Simulation summary

Formula, System, Theory, Remark, "Increase in I_IR per cell, reported as one line of the same peak amplitude [km/mol]"
α-cristobalite SiO2(101) slab bearing 4.9 single silanols (≡Si-OH) per square nanometer of surface, "gain peak (mostly the bend of OH bonded to Al and Si) in the infrared difference spectrum (after less before, reacting groups only, field normal to the surface, 20 cm-1 line width) of the step Al-O-H* + Hf(NMe2)4 → Al-O-Hf(NMe2)3* + HNMe2 (earlier: AlMe3 monomer binds at O-H and loses Me as CH4, then H2O replaces the grafted group's Me with OH, releasing CH4 (twice)), simulation cell of 1.6 nm²", r2SCAN+rVV10, not checked against measurements; the product may have lower forms, 46